Simulation summary

Within HSE06-D3(BJ)//r2SCAN+rVV10, the etch step (*N)3Si(NH2) + HF(g) + H2O(g) → (*N)2SiF(NH2) + *NH + H2O(g) (HF breaking the Si-N back bond, with H2O as the proton's relay) on a-Si₃N₄ surface at coverages of 4.3 nm⁻² for NH₂ and 4.3 nm⁻² for NH (Si site, reactant r(Si-N) = 1.72, 1.75, 1.77, 1.77 Å, rupture of the 1.77 Å bond, A_cell = 1.16 nm²) (remark: r2SCAN+rVV10 missed its lab check on barriers; a lower path may exist; its edge-sharing tetrahedra may be unusually reactive; one patch of a glass that a learned potential made; one site of one small amorphous model; the surface is metastable, as it has a lower form) is found to have an activation barrier (from the adsorbed state) of 1.81 eV, a transition-state energy (relative to the separated reactants) of 0.49 eV and a reverse barrier (from the adsorbed products) of 1.97 eV.